crystal & case & theory & d(W–Br) for the bond broken by the reaction [Å] & MBO(W–Br) for the bond broken during the reaction & d(Si–H) for the bond broken by the reaction [Å] & MBO(Si–H) for the bond broken during the reaction & W-H internuclear distance for the bond formed in going from reactants to products [Å] & tungsten-hydrogen bond order from Mayer analysis for the bond that the reaction forms \\
\hline
the product complex of the gas-phase ligand exchange WBr5 + SiH(CH3)3 → WHBr4 + SiBr(CH3)3 & doublet & ωB97X-D3(BJ) & 2.77 & 0.41 & 2.85 & 0.00 & 1.68 & 0.89 \\